DFT results

Task: estimate the r²SCAN+SOC result for V3WAl2C2 (11-20) [P3m1, trigonal] (thickness t = 5.8 Å) (remark: doubtful: it includes the strain energy of another functional's geometry).
Answer: γ_surf 2.92 J/m^2

Q: What does r²SCAN+rVV10 give for the (100) surface of HfTiNiSi2 [I-4m2] (3.8 Å film)?
A: The γ_surf is 1.85 J/m^2.